Calculated properties

- rutile TiO2, F_O-F_O pair, charge 0, spin 1, about C2 symmetry, nucleus: Ti with 6 O at 1.91 to 2.00 Å, 3.56 Å from the atom with the most spin, mean of 2 alike: hybrid DFT (HSE06) (remark: hardly checked against measurements for such a metal; much of the isotropic part may be the PAW potential's error; the orbital term is left out, and may be large) principal ⁴⁷Ti hyperfine value (smallest in size) -1.00 MHz, principal ⁴⁷Ti hyperfine value (middle in size) -1.16 MHz, principal ⁴⁷Ti hyperfine value (largest in size) -1.69 MHz, core-polarization part of the isotropic ⁴⁷Ti hyperfine coupling 0.54 MHz